{"formula": "AlYCO", "sg": "P63mc", "case": "(11-20) slab, 3.4 Å thick film", "xc": "BEEF-vdW", "remark": "doubtful: it includes the strain energy of another functional's geometry", "γ_surf [J m⁻²]": 1.41}
{"formula": "YMg5Ba4", "sg": "P4/mmm", "case": "(110) slab, 5.8 Å thick film", "xc": "GGA-PBEsol", "γ_surf [J m⁻²]": 0.51}
{"formula": "Co5Si", "sg": "P4/mmm", "case": "(101) slab, 9.9 Å thick film", "xc": "rVV10", "remark": "doubtful: it includes the strain energy of another functional's geometry", "γ_surf [J m⁻²]": 2.36}
{"formula": "SnPtMg2", "sg": "P63/mmc", "case": "(0001) slab, 16.9 Å thick film", "xc": "LDA", "remark": "doubtful: it includes the strain energy of another functional's geometry", "γ_surf [J m⁻²]": 1.02}
{"formula": "In2Y3Sr", "sg": "Pmc21", "case": "(110) slab, 14.0 Å thick film", "xc": "optPBE-vdW", "remark": "doubtful: it includes the strain energy of another functional's geometry", "γ_surf [J m⁻²]": 1.01}
{"formula": "ordered Hf0.5Zr0.5Ga", "sg": "I41md", "case": "(110) slab, 6.8 Å thick film", "xc": "r²SCAN", "γ_surf [J m⁻²]": 1.75}
{"formula": "Rh4MgSe8", "sg": "F-43m", "case": "(001) slab, 10.4 Å thick film", "xc": "GGA-PBEsol", "γ_surf [J m⁻²]": 0.43}
{"formula": "InIr2Zr", "sg": "I4/mmm", "case": "(100) slab, 8.6 Å thick film", "xc": "PET-MAD-S 1.6 (machine-learned potential)", "γ_surf [J m⁻²]": 1.98}
{"formula": "Co4Rh", "sg": "I4/mmm", "case": "(101) slab, 10.1 Å thick film", "xc": "PET-OMat-S (machine-learned potential)", "γ_surf [J m⁻²]": 2.33}
{"formula": "L12 Pd3Fe", "case": "(311) slab, 5.8 Å thick film", "xc": "PET-OMat-S (machine-learned potential)", "γ_surf [J m⁻²]": 1.67}
{"formula": "scandium monosilicide (ScSi)", "sg": "Pnma", "case": "(001) slab, 5.3 Å thick film", "xc": "LDA", "remark": "doubtful: it includes the strain energy of another functional's geometry", "γ_surf [J m⁻²]": 1.97}
{"formula": "Mo6TaTi2", "sg": "C2/m", "case": "(001) slab, 8.2 Å thick film", "xc": "rev-vdW-DF2", "remark": "doubtful: it includes the strain energy of another functional's geometry", "γ_surf [J m⁻²]": 3.09}
{"formula": "BaAs2P", "sg": "C2/m", "case": "(001) slab, 9.0 Å thick film", "xc": "GGA-PBEsol", "γ_surf [J m⁻²]": 0.54}
{"formula": "CuNiTe", "sg": "P4/nmm", "case": "(001) slab, 5.8 Å thick film", "xc": "SCAN+rVV10", "remark": "doubtful: it includes the strain energy of another functional's geometry", "γ_surf [J m⁻²]": 0.63}
{"formula": "Pb2SrTe3", "sg": "P-3m1", "case": "(11-20) slab, 9.2 Å thick film", "xc": "SevenNet-l3i5 (machine-learned potential)", "γ_surf [J m⁻²]": 0.29}
{"formula": "germanium monosulfide (GeS)", "sg": "R3m", "case": "(11-20) slab, 11.3 Å thick film", "xc": "GGA-PBEsol", "γ_surf [J m⁻²]": 0.30}